DFT results

SbBO4 (I41/amd) by r2SCAN meta-GGA -> one-dimensional rms displacement of Sb atoms at 298 K 0.047 angstrom, one-dimensional rms displacement of B atoms at 298 K 0.060 angstrom, one-dimensional rms displacement of O atoms at 298 K 0.065 angstrom
Ba2Fe2Ti4O13 (C2/m) by r2SCAN+U -> u_rms(Ba) along a at 298 K 0.092 angstrom, root-mean-square displacement of barium atoms along b at 298 K 0.073 angstrom, 298 K rms displacement ⟨u_c²⟩^(1/2) of barium atoms 0.105 angstrom, u_rms(Fe) along a at 298 K 0.070 angstrom, root-mean-square displacement of iron atoms along b at 298 K 0.061 angstrom, 298 K rms displacement ⟨u_c²⟩^(1/2) of iron atoms 0.073 angstrom